Computed values

adsorbed N2H4 on Mo(110) with preadsorbed (CH3)3CN at 2.9 per nm², simulation cell of 1.75 nm² in the surface plane; rev-vdW-DF2 (remark: this method missed its lab check on clean surfaces; the clean surface's cell may differ in width); adsorption energy relative to that on the clean surface (positive = destabilized) 0.59 eV
H(ads) on Ru(10-15) carrying 2.4 preadsorbed ethylbenzene molecules per square nanometre, 1.69 nm² cell, PhEt: ethylbenzene; RPBE//rev-vdW-DF2 (remark: the same calculation in rev-vdW-DF2 missed its lab check on clean surfaces; the clean surface's cell may differ in width); adsorption energy relative to that on the clean surface (positive = destabilized) -0.16 eV